Calculated properties

vdW-DF3-opt1 run on Sc3HfCu2 (P4/mmm), (110) surface, 9.0 Å film finished: density of states within about 0.2 eV of the Fermi level = 1.188 states/eV per atom
HSE12s run on gersdorffite-Pca21 (NiAsS), (100) surface, 11.2 Å film finished: density of states within about 0.2 eV of the Fermi level = 0.197 states/eV per atom
DFT-r2SCAN run on monoclinic PtAg₃ intermetallic (C2/m, #12), (010) surface, 5.7 Å film finished: density of states within about 0.2 eV of the Fermi level = 0.241 states/eV per atom
DFT-PBEsol run on RuCo2CuAl4 (I4/mmm), (100) surface, 7.9 Å film finished: density of states within about 0.2 eV of the Fermi level = 0.560 states/eV per atom, spin polarisation near the Fermi level = -7.66 %, largest spin moment on one atom = 0.688 μB
DFT-PBEsol run on orthorhombic lanthanum aluminum germanide (LaAlGe₂) (Cmcm, #63), (001) surface, 11.8 Å film finished: density of states within about 0.2 eV of the Fermi level = 0.448 states/eV per atom
vdW-DF3-opt2 run on trigonal Ti₆N₂O (P-31m, #162) finished: density of states within about 0.2 eV of the Fermi level = 0.897 states/eV per atom
r2SCAN+SOC run on Zr2MoAu (P4/mmm), (110) surface, 9.6 Å film finished: density of states within about 0.2 eV of the Fermi level = 0.841 states/eV per atom
DFT-PBEsol run on cubic Ti₂MoCu intermetallic (Fm-3m, #225), (110) surface, 4.3 Å film finished: density of states within about 0.2 eV of the Fermi level = 1.408 states/eV per atom
HISS run on monoclinic Sr₃Mg₂Al₄ intermetallic (C2/m, #12), (110) surface, 8.8 Å film finished: density of states within about 0.2 eV of the Fermi level = 0.439 states/eV per atom
v2-sregTM run on orthorhombic zirconium iridium silicide (ZrIr₂Si) (Cmcm, #63), (001) surface, 10.3 Å film finished: density of states within about 0.2 eV of the Fermi level = 0.631 states/eV per atom
BEEF-vdW run on Ta₅Nb₄Pt intermetallic, (110) surface slab, about 9 Å thick ({110} on the underlying cubic axes), with Zr for the outermost Nb finished: density of states within about 0.2 eV of the Fermi level = 1.276 states/eV per atom
DFT-r2SCAN run on Ca2Mg3Zn (P63/mmc), (10-10) surface, 10.6 Å film finished: density of states within about 0.2 eV of the Fermi level = 0.769 states/eV per atom